Simulation summary

magnesium oxide (Fm-3m), (N_{O} + V_{Mg}) complex, charge +1, spin 1, about Cs symmetry, nucleus: O with 1 N at 1.30 Å and 4 Mg at 2.16 to 2.45 Å, 1.3 Å from the atom with the most spin; HSE; isotropic hyperfine interaction with the oxygen-17 nucleus: -17.3 MHz; anisotropic ¹⁷O hyperfine coupling constant b (A∥ = a + 2b): 16.3 MHz; quadrupolar coupling constant χ of oxygen-17: -9.85 MHz; asymmetry parameter η: 0.13; net unpaired spin inside the atomic Voronoi polyhedron: 0.356 electrons; s-projected spin magnetization within the atom's PAW sphere: 0.006 electrons
HZO (Pc), (Al_{Zr} + Ta_{Hf}) complex, polar orthorhombic phase, Hf and Zr in alternate (001) planes, charge +1, spin 1/2, about C1 symmetry, nucleus: O with 1 Al at 1.98 Å, 1 Zr at 2.04 Å and 1 Hf at 2.15 Å, 2.43 Å from the atom with the most spin; DD-PBE0 on HSE06 geometries (remark: a lower, rearranged state exists); isotropic hyperfine interaction with the oxygen-17 nucleus: -23.7 MHz; anisotropic ¹⁷O hyperfine coupling constant b (A∥ = a + 2b): -22.4 MHz; quadrupolar coupling constant χ of oxygen-17: -1.57 MHz; net unpaired spin inside the atomic Voronoi polyhedron: 0.133 electrons
α-quartz silica (P3_221), (Al_{Si} + Zr_{Si}) complex, charge 0, spin 1/2, about C1 symmetry, nucleus: O with 1 Al at 1.80 Å and 1 Zr at 2.03 Å, with the most spin; DD-PBE0 on HSE06 geometries (remark: HSE06, which gave the structure, may spread the hole too far); isotropic hyperfine interaction with the oxygen-17 nucleus: -55.6 MHz; anisotropic ¹⁷O hyperfine coupling constant b (A∥ = a + 2b): -122 MHz; quadrupolar coupling constant χ of oxygen-17: -14.7 MHz; net unpaired spin inside the atomic Voronoi polyhedron: 0.828 electrons
α-alumina (R-3c), (La_{Al} + La_{Al}) complex, charge +1, spin 1/2, about C1 symmetry, nucleus: O with 2 Al at 1.88 to 1.94 Å and 2 La at 2.20 to 2.41 Å, 2.16 Å from the atom with the most spin; DD-PBE0 on HSE06 geometries; isotropic hyperfine interaction with the oxygen-17 nucleus: -74.9 MHz; anisotropic ¹⁷O hyperfine coupling constant b (A∥ = a + 2b): -67.0 MHz; quadrupolar coupling constant χ of oxygen-17: -6.56 MHz; net unpaired spin inside the atomic Voronoi polyhedron: 0.394 electrons
sinoite (disilicon dinitride oxide), Co_{Si}, charge +1, spin 3, about C1 symmetry, nucleus: O with 1 Si at 1.63 Å and 1 Co at 1.74 Å, 1.74 Å from the atom with the most spin; DD-PBE0 on HSE06 geometries; isotropic hyperfine interaction with the oxygen-17 nucleus: -16.1 MHz; anisotropic ¹⁷O hyperfine coupling constant b (A∥ = a + 2b): -3.38 MHz; quadrupolar coupling constant χ of oxygen-17: 2.49 MHz; net unpaired spin inside the atomic Voronoi polyhedron: 0.343 electrons
rutile SnO2 (P42/mnm), Zn on Sn's site, charge 0, spin 1, about C2v symmetry, nucleus: O with 2 Sn at 2.14 to 2.16 Å and 1 Zn at 2.32 Å, with the most spin, mean of 2 alike; r2SCAN on HSE06 geometries (remark: a lower, rearranged state exists; in a test radical the isotropic part was over 25% off the all-electron value); isotropic hyperfine interaction with the oxygen-17 nucleus: -48.7 MHz; anisotropic ¹⁷O hyperfine coupling constant b (A∥ = a + 2b): -60.6 MHz
HfO2 (Pca21), Ti on Hf's site, charge -2, spin 1, about C1 symmetry, nucleus: O with 3 Hf at 2.03 to 2.14 Å, 3.55 Å from the atom with the most spin; PBEsol on HSE06 geometries (remark: the electron may be partly the host's own); isotropic hyperfine interaction with the oxygen-17 nucleus: -3.40 MHz; anisotropic ¹⁷O hyperfine coupling constant b (A∥ = a + 2b): -0.65 MHz; quadrupolar coupling constant χ of oxygen-17: 1.33 MHz; net unpaired spin inside the atomic Voronoi polyhedron: 0.017 electrons
monoclinic ZrO2 (P21/c), Cl on O's site next to N on O's site, charge +3, spin 1/2, on the O site with 3 Zr at a mean 2.09 Å and the O site with 3 Zr at a mean 2.09 Å, about C1 symmetry, nucleus: O with 3 Zr at 2.09 to 2.19 Å, 2.68 Å from the atom with the most spin; r2SCAN on HSE06 geometries (remark: in a test radical the isotropic part was over 25% off the all-electron value); isotropic hyperfine interaction with the oxygen-17 nucleus: -4.13 MHz; anisotropic ¹⁷O hyperfine coupling constant b (A∥ = a + 2b): -4.02 MHz
β-gallium oxide (C2/m), (Cl_{O} + Zn_{Ga}) complex, charge +1, spin 1/2, on the Ga site with 4 O at a mean 1.84 Å and the O site with 3 Ga at a mean 1.91 Å, about C1 symmetry, nucleus: O with 3 Ga at 1.88 to 2.08 Å, 2.34 Å from the atom with the most spin; DD-PBE0 on HSE06 geometries; isotropic hyperfine interaction with the oxygen-17 nucleus: -61.9 MHz; anisotropic ¹⁷O hyperfine coupling constant b (A∥ = a + 2b): -52.3 MHz; quadrupolar coupling constant χ of oxygen-17: -1.02 MHz; net unpaired spin inside the atomic Voronoi polyhedron: 0.313 electrons
zircon (ZrSiO4), (Al_{Si} + Al_{Si}) complex, charge -1, spin 1/2, about Cs symmetry, nucleus: O with 1 Al at 1.81 Å and 2 Zr at 2.22 to 2.34 Å, with the most spin; HSE (remark: this charge is never the stable one); isotropic hyperfine interaction with the oxygen-17 nucleus: -46.2 MHz; anisotropic ¹⁷O hyperfine coupling constant b (A∥ = a + 2b): -123 MHz; quadrupolar coupling constant χ of oxygen-17: -14.2 MHz; asymmetry parameter η: 0.16; net unpaired spin inside the atomic Voronoi polyhedron: 0.828 electrons; s-projected spin magnetization within the atom's PAW sphere: 0.012 electrons
HfSiO4 (I41/amd), F on O's site next to a vacancy of Hf, charge 0, spin 1/2, about C1 symmetry, nucleus: O with 1 Si at 1.63 Å and 2 Hf at 2.11 to 2.28 Å, 2.82 Å from the atom with the most spin; PBEsol on HSE06 geometries (remark: this charge is never the stable one); isotropic hyperfine interaction with the oxygen-17 nucleus: -2.89 MHz; anisotropic ¹⁷O hyperfine coupling constant b (A∥ = a + 2b): -5.04 MHz; quadrupolar coupling constant χ of oxygen-17: 2.60 MHz; net unpaired spin inside the atomic Voronoi polyhedron: 0.030 electrons
rutile germanium dioxide, Mo_{Ge}, charge +1, spin 1/2, about D2h symmetry, nucleus: O with 2 Ge at 1.89 to 1.94 Å and 1 Mo at 1.94 Å, 1.94 Å from the atom with the most spin, mean of 4 alike; r2SCAN on HSE06 geometries (remark: in a test radical the isotropic part was over 25% off the all-electron value); isotropic hyperfine interaction with the oxygen-17 nucleus: 1.09 MHz; anisotropic ¹⁷O hyperfine coupling constant b (A∥ = a + 2b): -3.21 MHz